Calculated properties

Formula & System & Method & Remark & Germanium-73 quadrupole coupling constant (QCC) [MHz] & Local spin population from Voronoi analysis [electrons] \\
\hline
argutite (GeO2) & Zn_Ge center, charge 0, spin 1, about Cs symmetry, nucleus: Ge with 6 O at 1.82 to 1.95 Å, 1.95 Å from the atom with the most spin & PBEsol on HSE06 geometries & another electronic state than HSE06's & 16.8 & -0.005 \\